Simulation summary

Q: What does transition-state theory on HSE06-D3(BJ)//r2SCAN+rVV10 give for the reaction OH* + toluidine → C7H8N* + H2O (toluidine = p-toluidine) on amorphous SiO₂ film surface with an areal OH density of 4.1/nm² (surface cell area 1.45 nm², p = 10 Pa) (remark: not checked against measurements; one patch of a glass that a learned potential made; the slab has a lower form)?
A: The activation energy from the local Arrhenius slope for gaseous product desorption at 250 °C is 0.39 eV and the log10 of the desorption rate constant of the gaseous product in s⁻¹ at 250 °C is 11.8.